Calculated properties

| Compound | Symmetry | Functional | Remark | Alloy formation enthalpy from the Pnma parent compounds Ba2SiO4 and Pb2SiO4 [meV/atom] |
|---|---|---|---|---|
| Ba3Pb5Si4O16 | Pm, No. 6 | SCAN+rVV10 | doubtful: it includes the strain energy of another functional's geometry | -13.49 |
| BaPb7Si4O16 | Pm, No. 6 | MACE-MPA-0 (machine-learned potential) | doubtful: the cell and its end members may not have kept one structure | -3.260 |